DFT results

We ran rev-vdW-DF2 on the band of the C-C stretch of CH bonded to two C and Hf (2 modes per cell) at the reacting site after the step O-H* + HfCp(NMe2)3 → O-Hf(C5H5)(NMe2)2* + HNMe2 on α-cristobalite SiO2(101) with 4.9 single silanols per nm² (1.6 nm² cell) (remark: not checked against measurements; the product may have lower forms) and found that its out-of-plane IR intensity per cell is 0.0 km/mol.

When the band of the wag of BH2 bonded to Ge and Si (mixed with the Ge-B stretch of BH2 bonded to Ge and Si; bend of SiH bonded to B and two Si; the lower in wavenumber of 2 such; one mode per cell) at the reacting site after the step BH3(g) → BH2* + H* (at the two atoms of one dimer (bare Si and bare Ge)) on Si(001)-2×1 with adsorbed H on all spectator sites (A_cell = 2.4 nm²) is calculated with DFT (PBEsol) (remark: not checked against measurements; the product may have lower forms), the out-of-plane IR intensity per cell is 0.6 km/mol.